DFT results

## Σ29 (730)[001] symmetric tilt grain boundary in bcc Ta
DFT (r2SCAN) results
largest interstitial void radius, measured to the nearest nucleus: 2.29 angstrom

## the reaction Ti(CH3)Cl3* → Ti(CH2)Cl3* + H* on N/Ti-terminated TiN(100)
r2SCAN+rVV10//rev-vdW-DF2 results
remark: the same calculation in rev-vdW-DF2 missed its lab check
energy barrier for the surface reaction from the adsorbed initial state: 1.42 eV
TS energy vs. gas-phase reactant: -2.51 eV